Calculated properties

crystal  space group  system  functional  remark  result
cubic Co4NiTa  F-43m  -  HSE06  doubtful: the run may have ended in a false, metastable or unconverged electronic or spin state  volume per atom 12.3 Å³/atom
tetragonal BiBa2I  P4/mmm  -  PBEsol  -  θD from the mean sound velocity 142.7 K
Ba3Mn2O5  Immm  -  r²SCAN  -  mass per unit volume 6.074 g/cc; average distance from each atom to its closest neighbor 2.195 Å; a 3.896 Å; b-axis lattice constant 3.997 Å; lattice parameter c 21.13 Å; average nearest-neighbor distance at the 4-coordinate Mn site 1.978 Å
Cu4Ag2Al9  C2/m  +1.5% uniaxial strain along [010]  EAM (force field)  -  strain-induced change in total energy 1.086 meV per atom; applied uniaxial stress (σ > 0 for tension) 1.440 GPa
tetragonal ULi4O5  I4/m  biaxial ε∥ = +1.5%, (001) plane  rev-vdW-DF2  -  volume per atom 10.2 Å³/atom
Cu3SbTe4  I-42m  +2% biaxial strain in the (001) plane  PET-OMat-S (machine-learned potential)  -  strain-induced change in total energy 2.866 meV per atom; average in-plane stress (tensile positive) 0.829 GPa
orthorhombic VSe  Cmcm  -  AM05  -  highest spin moment of any atom 2.040 μ_B
monoclinic Mo7W5  P2/m  (001)-plane biaxial strain: +2%, cell clamped out of plane  PBEsol  doubtful  N(E) within ~0.4 eV of EF 0.572 states/eV per atom
monoclinic WSe3O12  C2  -  HSE06  -  volume per atom 9.5 Å³/atom
RbNa2Bi  Pmmn  -  MACE-MPA-0 (machine-learned potential)  -  E_f -0.37 eV atom⁻¹
NiAs-type ScTe  P6_3/mmc  biaxial ε∥ = -1.5%, (10-10) plane  LAK  -  volume per atom 26.4 Å³/atom
VCd12  Im-3  -  PBEsol  -  N(E) within ~0.4 eV of EF 0.479 states/eV per atom; spin polarization near the Fermi level 13.74 %; highest spin moment of any atom 2.198 μ_B